Simulation summary

* CaAuAs in P6₃mc, #186, neutral calcium vacancy, supercell of 24 atoms: HSE06 calculated HOMO-LUMO energy gap ΔEHL 0.000 eV
* ordered Ba₀.₂₅Ca₀.₇₅Se in P6₃/mmc, #194, neutral interstitial calcium, supercell of 48 atoms: PBEsol calculated HOMO-LUMO energy gap ΔEHL 0.000 eV
* MgAl₂O₄ spinel in Fd3̄m, #227, erbium-on-magnesium substitution, 1 out of 8: PBEsol calculated HOMO-LUMO energy gap ΔEHL 0.000 eV
* LiLa2FeO6 in R-3, Zr substituting for La, 1 in 8: HSE06 (remark: not the ground state) calculated HOMO-LUMO energy gap ΔEHL 2.042 eV, total magnetic moment per cell 11 μ_B, largest on-site spin moment 2.804 μ_B